Simulation summary

## monoclinic silver rhodium fluoride (AgRhF₄) (C2/c), neutral Ag vacancy, 24-site supercell
TPSSh results
calculated max. energy gap near EF: 2.030 eV
calculated HOMO-LUMO energy gap ΔEHL: 0.000 eV
net spin magnetization integrated over the cell: 1 μ_B
largest atomic spin magnetic moment: 0.204 μ_B

## tetragonal Y-Ir-Rh compound Y₂IrRh (P4/mmm), Au at the Rh position, 1 out of 8
r²SCAN results
mean density of states in a window of roughly ±0.4 eV centred on EF: 0.423 states/eV per atom

## tetragonal Ti₂IrCo₂PtAl₂ (P4̄m2), neutral antisite Ti on the Al sublattice, 32-atom supercell, elemental reference states
r²SCAN results
remark: doubtful
defect formation enthalpy ΔHf: 0.9 eV

## orthorhombic Mg-La-Y compound Mg₂LaY₂ (Cmcm), (001) surface, d_slab = 8.2 Å
PET-OMat-S (machine-learned potential) results
surface energy σ: 0.8 J/m^2

## orthorhombic uranium iridium silicide (UIrSi) (Pnma), neutral He interstitial, 24-atom supercell, elemental reference states
GGA-PBEsol results
defect formation enthalpy ΔHf: 2.4 eV

## orthorhombic Ta-Nb-Mo compound TaNb₂Mo₃ (Pmma), (001) surface, d_slab = 9.6 Å
r²SCAN results
average nearest-neighbor distance: 2.685 Å
distance between the top and bottom atomic planes of the slab: 7.915 Å
smallest interatomic separation: 2.620 Å

## rhombohedral V-W-Mo compound VW₈Mo₄ (R3̄m)
r²SCAN+SOC results
mean density of states in a window of roughly ±0.4 eV centred on EF: 0.430 states/eV per atom

## LuVO4 (C2/c), Ru substituting for Lu, 1 in 4
r²SCAN results
net spin magnetization integrated over the cell: 1 μ_B
largest atomic spin magnetic moment: 0.686 μ_B

## USbAsO6 (Cm), sheet, 1 layer
HSE06+D3(BJ) results
calculated bandgap: 3.8 eV

## tetragonal Zr-Ag compound ZrAg₅ (P4/mmm)
HISS results
mean density of states in a window of roughly ±0.2 eV centred on EF: 0.455 states/eV per atom

## orthorhombic La₃GeS₂ (Immm), (010) surface, d_slab = 8.9 Å
r²SCAN results
E_vac − EF: 2.7 eV

## CuMoO₄-III
SOGGA results
remark: not the ground state; doubtful
calculated max. energy gap near EF: 1.272 eV

## rhombohedral palladium gold tin antimonide (Pd₃AuSn₂Sb₆) (R3̄)
optB86b-vdW results
mean density of states in a window of roughly ±0.4 eV centred on EF: 0.450 states/eV per atom

## Mg5Sc3 (Cmmm), neutral Mg vacancy (site 3 of 3), 32-atom cell, Mg-rich
r²SCAN results
defect formation enthalpy ΔHf: 1.6 eV

## tetragonal Au-Ag compound Au₂Ag (I4₁/amd), neutral antisite Ag on the Au sublattice (next to 4 Ag and 8 Au), Au-rich environment, 24 atoms per supercell
GGA-PBEsol results
defect formation enthalpy ΔHf: 0.1 eV

## rhombohedral silver copper sulfide (Ag₄CuS₂) (R3̄m)
r²SCAN results
heat of formation: 0.0 eV atom⁻¹